r2SCAN meta-GGA run on N1 O4 Ta3 [P-1, No. 2] finished: density = 10.90 g/cm³, energy above competing phases = 82 meV/atom, cohesive energy = 7.44 eV/atom, states at Fermi level = 0.01 per eV per atom